Within TASK, interstitial C near the interface of SiO2 on 4H-SiC(1-100) (1.0 Å into the amorphous SiO2 from interface 1, bonded to 1 C + 1 O at charge +2, bonded to 1 O at charge -2) (remark: one site in one model; one charge is only metastable; includes a wider rearrangement of the stack; its rebonding leaves an atom further out short of a bond; the same calculation in HSE06 missed its lab check) is found to have a thermodynamic transition level ε(+2/+1) relative to the 4H-SiC valence band maximum of -0.74 eV and a thermodynamic transition level ε(-1/-2) relative to the 4H-SiC valence band maximum of 3.02 eV.